Simulation summary

With PBE, we obtain for rhombohedral ZnSnCl₆ in R3̄ an elastic stiffness c33 of 60.85 GPa, an elastic stiffness c44 of 15.96 GPa, a ν_VRH of 0.254, a longitudinal sound velocity vl (polycrystalline) of 3.552 km s⁻¹, a transverse elastic wave velocity in the polycrystal of 2.039 km s⁻¹ and a θD from the mean sound velocity of 232.3 K.